Calculated properties

We ran DFT (r2SCAN) on Ga4NiPa2Sb2 in I4/mmm and found that its computed E_g is 0.00 eV. When NbVIn2C in R3m is calculated with DFT (r2SCAN), the computed E_g is 0.00 eV.